We ran r²SCAN ΔSCF on r²SCAN+rVV10 geometries on an N atom (bonded to 3 H, and to Al of the surface; donating 3 H bonds to F) of intact adsorbed NH3 on AlN(0001) slab with three F adatoms per four first-layer Al atoms (coverage 1.00 per nm²) (remark: its lab check passed, but had no case like this; the slab has an unscreened polarization field; a bond of the surface opens) and found that its N 1s final-state shift vs. the substrate line is 1.76 eV.